W(110) (clean surface), reaction ZrCp(NMe2)3 → Zr(C5H5)(NMe2)2* + NMe2* (ZrCp(NMe2)3 = (cyclopentadienyl)tris(dimethylamido)zirconium) at a full inhibitor layer of (dimethylamino)trimethylsilane (bound by SiMe3(NMe2) → SiC5H14N* + ½ H2; 2.0 per nm²), 1.48 nm² supercell by r2SCAN+rVV10 (remark: an unconfirmed saddle; the inhibitors move aside, over an unknown barrier) -> reacting Zr-N distance at the transition state 3.00 Å, reacting N-W distance at the transition state 2.35 Å